* InGaZnO4 (amorphous, low density, 5.53 g/cm³), O atom (bonded to 1 In, 1 Ga and 1 Zn; 3.25 Å from the defect) at interstitial H (charge +1; as a hydroxyl; nearest metals Zn at 2.5 Å, Ga at 2.7 Å, In at 2.8 Å, Zn at 2.9 Å and Zn at 3.0 Å): HSE06 on r2SCAN geometries (remark: such values missed their lab check; a learned potential made the glass; the sign means little, as η is near 1) ¹⁷O quadrupolar coupling constant C_Q 4.72 MHz
* α-cristobalite SiO2(101) with 4.9 single Si-OH groups per nm², reaction O-HfBr3* + H2S → O-HfBr2(SH)* + HBr (co-reactant's ligand exchange; following O-H* + HfBr4 → O-HfBr3* + HBr; the grafted Hf is bonded to one O and one OH of the surface), periodic surface cell, 1.63 nm²: r2SCAN+rVV10 (remark: this method missed its lab check on barriers) energy barrier measured from the adsorbed state 0.96 eV, TS energy vs. separated reactants 0.44 eV, Ea,rev (from adsorbed products) 0.12 eV, overall barrier height, largest energy difference between any state and a later, higher one, counting desorption 1.20 eV